Computed values

monoclinic Re2Sc3Si4 (C2/c) | r2SCAN meta-GGA | K_0: 152 GPa
Tb2O2Te (I4/mmm) | r2SCAN meta-GGA | K_0: 87 GPa
monoclinic Ga4Ir2La3 (C2/m) | r2SCAN meta-GGA | K_0: 78 GPa
InPSeS3 (P1) | r2SCAN+rVV10 | K_0: 26 GPa